dilute solid solution of antimony in copper held at 205 °C and +0.4 GPa
functional: our DFT code (LDA)
remark: positive pressure is hydrostatic tension
exchange barrier: 0.489 eV
lattice relaxation volume of the solute: 11.0 Å3
ν0: 3.57 THz
log₁₀ D_solute (cm²/s): -19.35

Hf in Cu at 480 °C and +1.5 GPa
functional: our DFT code (LDA)
remark: positive pressure is hydrostatic tension
exchange barrier: 0.305 eV
lattice relaxation volume of the solute: 10.6 Å3
ν0: 3.88 THz
log₁₀ D_solute (cm²/s): -13.50

dilute solid solution of zirconium in copper held at 750 °C and −1.5 GPa
functional: our DFT code (LDA)
remark: positive pressure is hydrostatic tension
exchange barrier: 0.137 eV
lattice relaxation volume of the solute: 11.5 Å3
ν0: 4.95 THz
log₁₀ D_solute (cm²/s): -10.62

Al in Cu at 620 °C and +1.5 GPa
functional: DFT (PBEsol)
remark: positive pressure is hydrostatic tension
exchange barrier: 0.603 eV
lattice relaxation volume of the solute: 2.55 Å3

dilute solid solution of lead in silver held at 500 °C and −1.5 GPa
functional: VASP (PBE)
remark: positive pressure is hydrostatic tension
exchange barrier: 0.308 eV
ν0: 1.41 THz
Ea for solute diffusion: 1.34 eV
log₁₀ D_solute (cm²/s): -10.70

Bi in Ir at 400 °C and −0.5 GPa
functional: VASP (PBE)
remark: positive pressure is hydrostatic tension
exchange barrier: 0.454 eV
lattice relaxation volume of the solute: 8.74 Å3
ν0: 1.94 THz
log₁₀ D_solute (cm²/s): -22.83

dilute solid solution of cadmium in copper held at 445 °C and −0.8 GPa
functional: DFT (PBEsol)
remark: positive pressure is hydrostatic tension
exchange barrier: 0.451 eV

dilute solid solution of thallium in copper held at 480 °C and +1.5 GPa
functional: DFT (PBEsol)
remark: positive pressure is hydrostatic tension
exchange barrier: 0.290 eV
lattice relaxation volume of the solute: 11.5 Å3
ν0: 2.31 THz